Task: estimate the HSE06 result for a substitutional phosphorus impurity at the nitrogen site (next to 6 Ti) in rhombohedral CNTiV (No. 160) (1 in every 8 substituted).
Answer: substitution energy 4.14 eV

Task: estimate the PBEsol result for Ge substituting for Ni in NiTa2O6 (P42/mnm) (1 in 4) (remark: doubtful).
Answer: substitution energy -0.34 eV

Q: What does HSE06 give for a substitutional nickel impurity at the chromium site in C11b AlCr₂ (No. 139) (1 in every 18 substituted)?
A: The substitution energy is -1.30 eV.

Q: What does N12 give for Al substituting for Fe in Fe2PtNi (I4/mmm) (1 in 16) (remark: doubtful: it includes the strain energy of another functional's geometry)?
A: The substitution energy is -1.43 eV.

Q: What does r2SCAN give for a substitutional strontium impurity at the calcium site (next to 3 Ir and 10 Sn) in orthorhombic Ca₂IrRuSn₄ (No. 38) (1 in every 8 substituted)?
A: The substitution energy is 0.18 eV.

Task: estimate the LDA result for a substitutional chromium impurity at the tungsten site in orthorhombic HfSiW (No. 62) (1 in every 8 substituted) (remark: doubtful: it includes the strain energy of another functional's geometry).
Answer: substitution energy 0.22 eV

Task: estimate the PBEsol+D3(BJ) result for a substitutional chlorine impurity at the sulfur site in monoclinic Mg₃SSe₂ (No. 9) (1 in every 6 substituted) (remark: doubtful: it includes the strain energy of another functional's geometry).
Answer: substitution energy 1.56 eV

Task: estimate the PBEsol result for Hg substituting for Cu (next to 4 As and 6 Cu) in CaCu4As2 (R-3m) (1 in 16) (remark: doubtful).
Answer: substitution energy 1.05 eV